DFT results

- W(110), with half a layer of O in threefold hollows (2×1), surface W atom (bonded to 2 O and 10 W, and to Cl of the adsorbate; 1.1 Å below the adsorbate-free surface's top heavy atom; one of 2 alike) beside the adsorbed product of the step TiCl4 → TiCl3* + Cl*, coverage 0.88 per nm²: r2SCAN ΔSCF on r2SCAN+rVV10 geometries (remark: its lab check passed, but had no case like this; the product may have lower forms) W 4f7/2 binding energy (referenced to the Fermi level, calibrated to one measured line) 31.86 eV, W 4f7/2 CLS relative to the substrate component 0.47 eV, W 4f7/2 XPS shift due to initial-state effects, measured from the substrate's own peak 0.56 eV, final-state term of ΔE_B(W 4f7/2) relative to the substrate peak -0.09 eV